DFT results

formula; symmetry; theory; remark; result
AlB4N4P; Cm; rev-vdW-DF2; doubtful; hole effective mass mh* harmonically averaged over directions 0.455 m0
Al4P2AsSb; R3m, #160; r2SCAN meta-GGA; -; softest optical mode frequency at q = 0 (negative if unstable) 54.51 cm-1